Calculated properties

Crystal & System & Method & Remark & Result \\
\hline
gaseous RhH3 & name: rhodium trihydride & binary-encounter-Bethe (BEB) theory on Hartree-Fock orbitals with an ωB97M-V threshold & not checked against measurements & electron-impact ionization rate coefficient (Maxwellian electrons, kT = 2 eV) 3e-16 m³/s; electron-impact ionization rate coefficient (Maxwellian electrons, kT = 3 eV) 2.2e-15 m³/s \\
gaseous CdS & name: cadmium monosulfide & binary-encounter-Bethe (BEB) theory on G0W0 levels//ωB97X-D3(BJ) & not checked against measurements & electron-impact ionization rate coefficient (Maxwellian electrons, kT = 2 eV) 1.1e-15 m³/s; electron-impact ionization rate coefficient (Maxwellian electrons, kT = 3 eV) 6.1e-15 m³/s; electron-impact ionization rate coefficient (Maxwellian electrons, kT = 5 eV) 2.7e-14 m³/s; electron-impact ionization rate coefficient (Maxwellian electrons, kT = 10 eV) 1e-13 m³/s \\
gaseous Ir(acac)(CO)2 & name: (acetylacetonato)dicarbonyliridium & binary-encounter-Bethe (BEB) theory on G0W0 levels//ωB97X-D3(BJ) & not checked against measurements & electron-impact ionization rate coefficient (Maxwellian electrons, kT = 2 eV) 1e-15 m³/s; electron-impact ionization rate coefficient (Maxwellian electrons, kT = 3 eV) 6.7e-15 m³/s; electron-impact ionization rate coefficient (Maxwellian electrons, kT = 5 eV) 3.9e-14 m³/s; electron-impact ionization rate coefficient (Maxwellian electrons, kT = 10 eV) 1.9e-13 m³/s \\
gaseous AsH2Ph & name: phenylarsine & binary-encounter-Bethe (BEB) theory on G0W0 levels//ωB97X-D3(BJ) & not checked against measurements & electron-impact ionization rate coefficient (Maxwellian electrons, kT = 2 eV) 7e-16 m³/s; electron-impact ionization rate coefficient (Maxwellian electrons, kT = 3 eV) 5.1e-15 m³/s; electron-impact ionization rate coefficient (Maxwellian electrons, kT = 5 eV) 3e-14 m³/s; electron-impact ionization rate coefficient (Maxwellian electrons, kT = 10 eV) 1.4e-13 m³/s \\
gaseous Nb(SiH3)Cl4 & name: tetrachloro(silyl)niobium & binary-encounter-Bethe (BEB) theory on G0W0 levels//ωB97X-D3(BJ) & not checked against measurements & electron-impact ionization rate coefficient (Maxwellian electrons, kT = 2 eV) 5e-16 m³/s; electron-impact ionization rate coefficient (Maxwellian electrons, kT = 3 eV) 4.6e-15 m³/s; electron-impact ionization rate coefficient (Maxwellian electrons, kT = 5 eV) 3.2e-14 m³/s; electron-impact ionization rate coefficient (Maxwellian electrons, kT = 10 eV) 1.7e-13 m³/s \\
gaseous BCl(OH)2 & name: chlorodihydroxyborane & binary-encounter-Bethe (BEB) theory on G0W0 levels//ωB97X-D3(BJ) & not checked against measurements & electron-impact ionization rate coefficient (Maxwellian electrons, kT = 2 eV) 8.5e-17 m³/s; electron-impact ionization rate coefficient (Maxwellian electrons, kT = 3 eV) 9.7e-16 m³/s; electron-impact ionization rate coefficient (Maxwellian electrons, kT = 5 eV) 8.1e-15 m³/s; electron-impact ionization rate coefficient (Maxwellian electrons, kT = 10 eV) 5e-14 m³/s \\
gaseous PtCpMe3 & name: (cyclopentadienyl)trimethylplatinum & binary-encounter-Bethe (BEB) theory on Hartree-Fock orbitals with an ωB97M-V threshold & not checked against measurements & electron-impact ionization rate coefficient (Maxwellian electrons, kT = 2 eV) 1.1e-15 m³/s; electron-impact ionization rate coefficient (Maxwellian electrons, kT = 3 eV) 6.7e-15 m³/s; electron-impact ionization rate coefficient (Maxwellian electrons, kT = 5 eV) 3.7e-14 m³/s; electron-impact ionization rate coefficient (Maxwellian electrons, kT = 10 eV) 1.8e-13 m³/s \\
gaseous In(NHMe) & name: (methylamido)indium & binary-encounter-Bethe (BEB) theory on G0W0 levels//ωB97X-D3(BJ) & not checked against measurements & electron-impact ionization rate coefficient (Maxwellian electrons, kT = 2 eV) 7.4e-16 m³/s; electron-impact ionization rate coefficient (Maxwellian electrons, kT = 3 eV) 4.2e-15 m³/s; electron-impact ionization rate coefficient (Maxwellian electrons, kT = 5 eV) 2.1e-14 m³/s; electron-impact ionization rate coefficient (Maxwellian electrons, kT = 10 eV) 8.7e-14 m³/s \\
gaseous Zn(EtCp)2 & name: bis(ethylcyclopentadienyl)zinc & binary-encounter-Bethe (BEB) theory on G0W0 levels//ωB97X-D3(BJ) & not checked against measurements & electron-impact ionization rate coefficient (Maxwellian electrons, kT = 2 eV) 1.7e-15 m³/s; electron-impact ionization rate coefficient (Maxwellian electrons, kT = 3 eV) 1.1e-14 m³/s; electron-impact ionization rate coefficient (Maxwellian electrons, kT = 5 eV) 6e-14 m³/s; electron-impact ionization rate coefficient (Maxwellian electrons, kT = 10 eV) 2.8e-13 m³/s \\
gaseous GaH3(OMe2) & name: (dimethyl ether)trihydridogallium & binary-encounter-Bethe (BEB) theory on G0W0 levels//ωB97X-D3(BJ) & not checked against measurements & electron-impact ionization rate coefficient (Maxwellian electrons, kT = 2 eV) 2.8e-16 m³/s; electron-impact ionization rate coefficient (Maxwellian electrons, kT = 3 eV) 2.3e-15 m³/s; electron-impact ionization rate coefficient (Maxwellian electrons, kT = 5 eV) 1.5e-14 m³/s; electron-impact ionization rate coefficient (Maxwellian electrons, kT = 10 eV) 8.1e-14 m³/s \\
gaseous Ru(allyl)2 & name: bis(allyl)ruthenium & binary-encounter-Bethe (BEB) theory on Hartree-Fock orbitals with an ωB97M-V threshold & not checked against measurements; a ground state's spin is unsure & electron-impact ionization rate coefficient (Maxwellian electrons, kT = 2 eV) 1.2e-15 m³/s \\
gaseous GeCl(NMe2) & name: chloro(dimethylamido)germanium & binary-encounter-Bethe (BEB) theory on G0W0 levels//ωB97X-D3(BJ) & not checked against measurements & electron-impact ionization rate coefficient (Maxwellian electrons, kT = 2 eV) 5e-16 m³/s; electron-impact ionization rate coefficient (Maxwellian electrons, kT = 3 eV) 3.8e-15 m³/s; electron-impact ionization rate coefficient (Maxwellian electrons, kT = 5 eV) 2.4e-14 m³/s; electron-impact ionization rate coefficient (Maxwellian electrons, kT = 10 eV) 1.2e-13 m³/s \\
gaseous Mo(MeCp) & name: (methylcyclopentadienyl)molybdenum & binary-encounter-Bethe (BEB) theory on G0W0 levels//ωB97X-D3(BJ) & not checked against measurements & electron-impact ionization rate coefficient (Maxwellian electrons, kT = 2 eV) 2.7e-15 m³/s; electron-impact ionization rate coefficient (Maxwellian electrons, kT = 3 eV) 1.2e-14 m³/s; electron-impact ionization rate coefficient (Maxwellian electrons, kT = 5 eV) 5.3e-14 m³/s; electron-impact ionization rate coefficient (Maxwellian electrons, kT = 10 eV) 2e-13 m³/s \\
gaseous GaCp & name: (cyclopentadienyl)gallium & binary-encounter-Bethe (BEB) theory on G0W0 levels//ωB97X-D3(BJ) & not checked against measurements & electron-impact ionization rate coefficient (Maxwellian electrons, kT = 2 eV) 8.1e-16 m³/s; electron-impact ionization rate coefficient (Maxwellian electrons, kT = 3 eV) 5.1e-15 m³/s; electron-impact ionization rate coefficient (Maxwellian electrons, kT = 5 eV) 2.7e-14 m³/s; electron-impact ionization rate coefficient (Maxwellian electrons, kT = 10 eV) 1.2e-13 m³/s \\
gaseous WOCl4(C2H4) & name: tetrachloro(ethylene)oxotungsten & binary-encounter-Bethe (BEB) theory on G0W0 levels//ωB97X-D3(BJ) & not checked against measurements & electron-impact ionization rate coefficient (Maxwellian electrons, kT = 2 eV) 4.2e-16 m³/s; electron-impact ionization rate coefficient (Maxwellian electrons, kT = 3 eV) 4.2e-15 m³/s; electron-impact ionization rate coefficient (Maxwellian electrons, kT = 5 eV) 3.1e-14 m³/s; electron-impact ionization rate coefficient (Maxwellian electrons, kT = 10 eV) 1.7e-13 m³/s \\
gaseous NbHEt4 & name: tetraethylhydridoniobium & binary-encounter-Bethe (BEB) theory on G0W0 levels//ωB97X-D3(BJ) & not checked against measurements & electron-impact ionization rate coefficient (Maxwellian electrons, kT = 2 eV) 1.3e-15 m³/s; electron-impact ionization rate coefficient (Maxwellian electrons, kT = 3 eV) 8.9e-15 m³/s; electron-impact ionization rate coefficient (Maxwellian electrons, kT = 5 eV) 5.2e-14 m³/s; electron-impact ionization rate coefficient (Maxwellian electrons, kT = 10 eV) 2.5e-13 m³/s \\
gaseous Ni(CO)3(NCMe) & name: (acetonitrile)tricarbonylnickel & binary-encounter-Bethe (BEB) theory on G0W0 levels//ωB97X-D3(BJ) & not checked against measurements & electron-impact ionization rate coefficient (Maxwellian electrons, kT = 2 eV) 8.2e-16 m³/s; electron-impact ionization rate coefficient (Maxwellian electrons, kT = 3 eV) 4.5e-15 m³/s; electron-impact ionization rate coefficient (Maxwellian electrons, kT = 5 eV) 2.4e-14 m³/s; electron-impact ionization rate coefficient (Maxwellian electrons, kT = 10 eV) 1.2e-13 m³/s \\
gaseous Pd(allyl)F & name: (allyl)fluoropalladium & binary-encounter-Bethe (BEB) theory on G0W0 levels//ωB97X-D3(BJ) & not checked against measurements & electron-impact ionization rate coefficient (Maxwellian electrons, kT = 2 eV) 3.9e-16 m³/s; electron-impact ionization rate coefficient (Maxwellian electrons, kT = 3 eV) 3.1e-15 m³/s; electron-impact ionization rate coefficient (Maxwellian electrons, kT = 5 eV) 2e-14 m³/s; electron-impact ionization rate coefficient (Maxwellian electrons, kT = 10 eV) 1e-13 m³/s \\
gaseous IrOI & name: iodooxoiridium & binary-encounter-Bethe (BEB) theory on G0W0 levels//ωB97X-D3(BJ) & not checked against measurements; a ground state's spin is unsure; spin-contaminated & electron-impact ionization rate coefficient (Maxwellian electrons, kT = 2 eV) 5.1e-16 m³/s; electron-impact ionization rate coefficient (Maxwellian electrons, kT = 3 eV) 3.8e-15 m³/s; electron-impact ionization rate coefficient (Maxwellian electrons, kT = 5 eV) 2.2e-14 m³/s; electron-impact ionization rate coefficient (Maxwellian electrons, kT = 10 eV) 1e-13 m³/s \\